First-principles data

compound  symmetry  case  theory  result
RbMnF4·H2O  C2/c  (1 0 1)-oriented surface, top layer Rb, then FH  r2SCAN+U  local magnetic moment of the topmost Mn atoms 3.24 μB
Mn2TiO6  P-31m  (10-11)-oriented surface, top layer O, then O and Mn  r2SCAN+U  local magnetic moment of the topmost Mn atoms 2.46 μB
LaMgGe  P4/nmm  (100) surface, ending in LaMgGe over LaMgGe  DFT (r2SCAN)  local magnetic moment of the topmost La atoms 0.34 μB
strontium cobalt tungstate  P-1  (0 1 -2)-oriented surface, top layer O, then O  r2SCAN+U  local magnetic moment of the topmost Co atoms 2.46 μB
double perovskite Sr2CoTeO6  -  (0 1 1)-oriented surface, top layer half a plane of Co, then O  r2SCAN+U  local magnetic moment of the topmost Co atoms 2.35 μB
HfMnSi  Pnma  (0 0 1)-oriented surface, top layer Mn, then Si  DFT (r2SCAN)  local magnetic moment of the topmost Mn atoms 4.07 μB
FeRh4Si2  R-3m  (0001)-oriented surface, top layer Rh, then Si  DFT (r2SCAN)  local magnetic moment of the topmost Rh atoms 0.39 μB; local magnetic moment of the topmost Fe atoms 3.31 μB
CaMgNi4  F-43m  (1 1 0)-oriented surface, top layer half a plane of Ni, then CaMgNi2  DFT (r2SCAN)  local magnetic moment of the topmost Ni atoms 0.52 μB
MgZnMnF6  P-31c  (10-12)-oriented surface, top layer 2 F, then 2 F and MgZn  r2SCAN+U  local magnetic moment of the topmost Mn atoms 4.15 μB
Y3Co2Ge3  Cmcm  (1 0 0)-oriented surface, top layer Y3Co2Ge3, then Y3Co2Ge3  DFT (r2SCAN)  local magnetic moment of the topmost Co atoms 1.77 μB
Sc2FeRh5B2  P4/mbm  (1 1 0)-oriented surface, top layer half a plane of Fe, then ScRh2  DFT (r2SCAN)  local magnetic moment of the topmost Fe atoms 3.43 μB; local magnetic moment of the topmost Rh atoms 0.18 μB
chromium germanium telluride  R-3  (0001)-oriented surface, top layer 3 Te, then Ge  r2SCAN+rVV10  local magnetic moment of the topmost Cr atoms 3.20 μB
SrRu2O8  R-3  (10-11)-oriented surface, top layer O, then RuO  DFT (r2SCAN)  local magnetic moment of the topmost Ru atoms 0.31 μB
dimanganese arsenide  P4/nmm  (0 0 1)-oriented surface, top layer Mn, then As  DFT (r2SCAN)  local magnetic moment of the topmost Mn atoms 4.18 μB
cobalt niobate  Pbcn  (1 1 0)-oriented surface, top layer O, then O and CoNb  r2SCAN+U  local magnetic moment of the topmost Co atoms 2.52 μB
τ-boride Nb2Co21B6  -  (1 0 0)-oriented surface, top layer half a plane of Nb, then B  DFT (r2SCAN)  local magnetic moment of the topmost Co atoms 1.83 μB
manganous phosphate  P2_1/c  (1 0 -2)-oriented surface, top layer O, then MnO  r2SCAN+U  local magnetic moment of the topmost Mn atoms 4.15 μB
SrNi2Fe(PO4)3  Imma  (1 1 0)-oriented surface, top layer half a plane of Fe, then O  r2SCAN+U  local magnetic moment of the topmost Fe atoms 3.25 μB; local magnetic moment of the topmost Ni atoms 1.69 μB
Fe10O11  P-1  (010) surface, ending in O over Fe and O  r2SCAN+U  local magnetic moment of the topmost Fe atoms 3.26 μB
WFeB  Pnma  (2 1 0)-oriented surface, top layer B, then W  DFT (r2SCAN)  local magnetic moment of the topmost Fe atoms 2.34 μB
manganese(IV) sulfate  C2/m  (1 0 0)-oriented surface, top layer O, then S, O and 2 O  r2SCAN+U+rVV10  local magnetic moment of the topmost Mn atoms 2.74 μB
Ba4Y2Fe2O11  Pmc2_1  (0 1 0)-oriented surface, top layer O, then 2 O  r2SCAN+U  local magnetic moment of the topmost Fe atoms 3.08 μB
NiVO3  P-1  (10-1) surface, ending in O over 2 O  r2SCAN+U  local magnetic moment of the topmost V atoms 0.76 μB; local magnetic moment of the topmost Ni atoms 1.61 μB
Cr4Al11  P-1  (1 0 -1)-oriented surface, top layer Al, then Al and CrAl3  DFT (r2SCAN)  local magnetic moment of the topmost Cr atoms 3.11 μB